We ran harmonic transition-state theory on optB88-vdW//rev-vdW-DF2 on the step (CH₃)₂NNH₂* → CH₃N(CH₂)NH₂* + H* on hfac-precovered Ru(0001) (1.3 hfac/nm²) (1.59 nm² cell, hfac: hexafluoroacetylacetonate) (remark: the same calculation in rev-vdW-DF2 missed its lab check on clean surfaces' barriers; any barrier to entering the layer is left out; may be too fast, as any rise to the separated fragments isn't counted) and found that its log10 of the reactive sticking coefficient at 300 °C, neglecting site blocking by the layer is 0.0.

When the reaction PH2C(CH3)3(g) → PHC(CH3)3* + H* (dissociative adsorption; PHC(CH3)3 goes to the In atom and H to the As atom) at a threefold atom at the trench's edge and the dimer atom that it bears (bare In and bare As) on adsorbate-free InAs(001)-β2(2×4) (2.96 nm² cell) is calculated with RPBE//r²SCAN+rVV10 (remark: not checked against measurements), the adsorption energy before reaction (negative if bound) is -0.19 eV and the ΔE_rxn from the separated reactants to the product is 0.36 eV.

We ran HSE06-D3(BJ)//r²SCAN+rVV10 on the reaction BaH* + F* + H2(g) → BaH2* + HF(g) at a top Ba atom (originally bonded to 7 F) on BaF₂(111) slab (1.48 nm² cell) (remark: not checked against measurements) and found that its ligand-uptake reaction energy is 2.30 eV.

We ran HSE on a Si vacancy near the interface of SiO2 on relaxed Si0.25Ge0.75(001) (8.0 Å into the Si0.25Ge0.75 from interface 1, at a site bonded to 3 Ge + 1 Si) (remark: one site in one model; this method missed its lab check) and found that its isotropic Ge-73 hyperfine coupling constant of the atom with the largest spin density, charge state -1 is -255.7 MHz.

We ran PBEsol on HSE06 geometries on the Be_{Si}–B_{C} pair in 4H-SiC (4H polytype, charge -2, spin 1/2, on the hexagonal site of Si and the quasi-cubic site of C, about Cs symmetry, nucleus: C with 3 Si at 1.84 Å and 1 Be at 1.85 Å, 3.13 Å from the atom with the most spin) and found that its ¹³C Fermi contact term a is 8.49 MHz, its dipolar ¹³C hyperfine coupling constant T (A∥ = a_iso + 2T) is 3.01 MHz and its N↑ − N↓ in the atom's Voronoi cell is 0.029 electrons.

We ran r²SCAN on bulk GaAs (F-43m) in which 3.12% of the arsenic sites are occupied by tin (impurity density 6.9×10²⁰ cm⁻³) (periodic array of neutral dopants, at the undoped r2SCAN lattice, no spin-orbit coupling) (remark: not checked against measurements) and found that its number of free holes per dopant atom is 1.

We ran rev-vdW-DF2 on an ordered monolayer of the carboxylic acid C3H6O2 (R-COOH → RCOO* + ½ H2, R = ethyl) on clean (110) facet of RuAl (3.99 molecules per nm², 1 per cell) (remark: this kind of calculation missed its lab check; r2SCAN+rVV10's magnetism here may be an artefact) and found that its monolayer thickness (top atom of the uncoated surface to top atom of the molecules, excluding H) is 4.8 angstrom.

When an O atom (bonded to 2 In and 1 Zn; 2.94 Å from the defect) at an O vacancy (charge +2; the missing O was bonded to 2 In and 1 Zn; nearest metals In at 2.2 Å, In at 2.3 Å, Zn at 2.5 Å, Zn at 2.9 Å and Ga at 3.5 Å) in amorphous InGaZnO_x (In/Ga/Zn molar ratio 2/1/2) is calculated with r²SCAN (remark: not checked against measurements; a learned potential made the glass; without the cell's charged background, about 0.2 eV higher per unit of positive charge; with the core hole its sign may differ), the initial-state O 1s core-level shift (CLS) from the mean O binding energy in the defect-free film is -0.05 eV and the initial-state contribution to the O 1s binding energy shift, referenced to the same atom with no defect present is 0.66 eV.